DFT results

Within r2SCAN+rVV10, SrZnO<sub>2</sub> (strontium zinc oxide) (No. 62) is found to have a maximum acousto-optical figure of merit n⁶p²/(ρv³) for longitudinal sound waves of 0.96 10⁻¹⁵ s³/kg, a highest value of the Brillouin figure n⁷p²/(ρv) of 31.4 10⁻⁹ m² s/kg, a dn_avg/dP of 0.92 10⁻³ per GPa and a highest photoelastic stress coefficient of 4.60 per TPa.